Formula & Space group & System & Theory & Remark & Defect formation enthalpy ΔH_f [eV] \\
\hline
Cd3Zn4Se7 & R3 & neutral point defect Va_Cd, relative to the pure elements, supercell of 42 atoms & r2SCAN+D3(BJ)+SOC & doubtful: it includes the strain energy of another functional's geometry & 3.66 \\
Sr2RuPt3Ge4 & P-4m2 & neutral point defect Va_Pt (5-fold site), relative to the pure elements, supercell of 30 atoms & r²SCAN & - & 1.97 \\
Hf2Ti3Rh & R-3m & neutral point defect Va_Rh, relative to the pure elements, supercell of 24 atoms & HSE06 & doubtful: it includes the strain energy of another functional's geometry & 4.39 \\
CoNi7 & P-6m2 & neutral point defect C_i, Ni-rich environment, 24 atoms per supercell & HSE06 & doubtful: it includes the strain energy of another functional's geometry & -0.42 \\
InAlNSb & P3m1 & neutral N vacancy, 36-atom cell, from the pure elements & MS-PBEl & doubtful: it includes the strain energy of another functional's geometry & 0.01 \\
Mg2Zr3Pd3 & P63/mcm & neutral point defect Zr_Mg, relative to the pure elements, supercell of 32 atoms & r²SCAN & - & 0.81 \\
CsIrS2 & P63/mmc & neutral point defect Va_Cs, relative to the pure elements, supercell of 32 atoms & r²SCAN & - & 1.53 \\
B2 YIn & - & neutral point defect Y_In, Y-rich environment, 32 atoms per supercell & PBEsol & - & 0.19 \\
YGe2TaO8 & I-4 & neutral point defect Ta_Ge (site 1 of 2), relative to the pure elements, supercell of 24 atoms & vdW-DF2 & doubtful: it includes the strain energy of another functional's geometry & -2.72 \\
Rb3BiF6 & R3 & neutral O interstitial, 30-atom cell, from the pure elements & PBEsol & - & 2.37 \\
Sc5Co2Au & Fmmm & neutral point defect Va_Co (site 2 of 2), relative to the pure elements, supercell of 32 atoms & HSE06 & doubtful: it includes the strain energy of another functional's geometry & 0.37 \\
TlIn4I5 & Immm & neutral point defect Va_In (site 1 of 2), relative to the pure elements, supercell of 30 atoms & PBEsol & - & 0.39 \\
WMo5N3 & P3m1 & neutral point defect Va_N (site 1 of 3), relative to the pure elements, supercell of 36 atoms & r²SCAN & - & 1.59 \\
SnGe4SiN8 & F-43m & neutral point defect Si_Ge, relative to the pure elements, supercell of 28 atoms & HSE06 & doubtful: it includes the strain energy of another functional's geometry & -2.29 \\
Sc3InAl4N8 & Pm & neutral point defect Va_N (site 2 of 8), relative to the pure elements, supercell of 48 atoms & r²SCAN & - & 4.68 \\
Sn3GeSi12 & Cm & neutral Sn-on-Si antisite (site 11 of 12), 32-atom cell, from the pure elements & HSE06 & doubtful: it includes the strain energy of another functional's geometry & 0.08 \\
GaAlSe3 & R3c & neutral point defect Ga_Al, relative to the pure elements, supercell of 30 atoms & PBEsol & doubtful & 0.95 \\
HfTiSb & P4/nmm & neutral point defect Va_Ti, relative to the pure elements, supercell of 24 atoms & r²SCAN & - & 1.39 \\
CoNi7Ge4 & Pm & neutral Ni vacancy (site 5 of 7), 24-atom cell, from the pure elements & LDA & doubtful: it includes the strain energy of another functional's geometry & 0.91 \\
Y3Ir2Pd & Cmmm & neutral Ir vacancy, 24-atom cell, from the pure elements & PBEsol & - & 1.22 \\
Nb2Pd9Sb & P4/mmm & neutral point defect Sb_Pd (site 1 of 4), relative to the pure elements, supercell of 24 atoms & r²SCAN & - & 2.07 \\
Ba3SrAu4 & Im-3m & neutral Sr-on-Ba antisite, 32-atom cell, from the pure elements & r²SCAN & - & 0.03 \\
Ba2CoAgN & P4/mmm & neutral Co vacancy, 30-atom cell, from the pure elements & PBEsol & - & 2.12 \\
WCr4 & I4/m & neutral O interstitial, 25-atom cell, W-rich & HSE06 & doubtful: it includes the strain energy of another functional's geometry & -0.40 \\
Pd5Se8 & I-4m2 & neutral point defect Se_i, Pd-rich environment, 26 atoms per supercell & PBEsol & - & 0.67 \\
Ca2RuPt3Si4 & P-4m2 & neutral point defect Ru_Pt (5-fold site), relative to the pure elements, supercell of 30 atoms & PBEsol & - & 1.27 \\
Ca2CoNi3As4 & P-4m2 & neutral point defect Ni_i, relative to the pure elements, supercell of 30 atoms & r²SCAN & doubtful: it includes the strain energy of another functional's geometry & 1.76 \\
Ba2LaTaO6 & R-3 & neutral point defect La_Ba, relative to the pure elements, supercell of 30 atoms & PBEsol & - & 0.68 \\
La2ScPdO6 & C2/m & neutral point defect Va_O (3-fold site), relative to the pure elements, supercell of 30 atoms & HSE06 & doubtful: it includes the strain energy of another functional's geometry & 1.24 \\
Ga2NAs & Pmc21 & neutral point defect Va_Ga (site 2 of 2), relative to the pure elements, supercell of 32 atoms & PBEsol & - & 2.45 \\
Sn2Ge3SeTe4 & Cm & neutral Te vacancy (site 1 of 4), 30-atom cell, from the pure elements & PET-OMAD-S (machine-learned potential) & doubtful: it includes the strain energy of another functional's geometry & 2.53 \\
InAl2BN4 & P-42m & neutral point defect Li_i, relative to the pure elements, supercell of 64 atoms & PET-OMat-S+D3(BJ) (machine-learned potential) & - & -0.53 \\